Simulation summary

With PBEsol, we obtain for the (110) surface of TiCrN2 (P4/mmm) (8.3 Å film) an E_surf of 1.40 J m⁻².
Calculations on ZrSiC2(10-10) (P63mc) (11.4-Å-thick slab) with PBE (remark: doubtful: it includes the strain energy of another functional's geometry) yield an E_surf of 1.01 J m⁻².
With r2SCAN, we obtain for LaCo2Ge2(100) (I4/mmm) (4.0-Å-thick slab) an E_surf of 1.51 J m⁻².
Calculations on PtNiGeSi(110) (Pmm2) (9.5-Å-thick slab) with PBEsol yield an E_surf of 0.77 J m⁻².
With PBEsol, we obtain for the (100) surface of MgGeO3 (magnesium metagermanate) (C2/m) (16.0-Å-thick slab) an E_surf of 0.92 J m⁻².
With LDA, we obtain for γ-aluminum hydride(100) (8.1-Å-thick slab) (remark: doubtful: it includes the strain energy of another functional's geometry) an E_surf of 0.81 J m⁻².
Calculations on wurtzite cadmium telluride(10-10) (12.1-Å-thick slab) with r2SCAN yield an E_surf of 0.24 J m⁻².
With r2SCAN, we obtain for the (11-20) surface of α-NiS (P63/mmc) (5.1 Å film) (remark: doubtful: it includes the strain energy of another functional's geometry) an E_surf of 0.56 J m⁻².
With PET-OMat-S (machine-learned potential), we obtain for the (010) surface of TiVSi4 (Amm2) (3.5 Å film) an E_surf of 1.95 J m⁻².
With LDA, we obtain for the (10-10) surface of wurtzite GaAs (P63mc) (6.9 Å film) an E_surf of 0.67 J m⁻². Experimentally, GaAs (F-43m) has a surface energy of 0.76 J/m² ((110) face, fracture surface energy).
With PBE, we obtain for the (11-20) surface of MgSiN2 (magnesium silicon nitride) (P3m1) (7.8-Å-thick slab) an E_surf of 0.88 J m⁻².
Calculations on MgCuAs(001) (P4/nmm) (12.5-Å-thick slab) with rev-vdW-DF2 (remark: doubtful: it includes the strain energy of another functional's geometry) yield an E_surf of 0.72 J m⁻².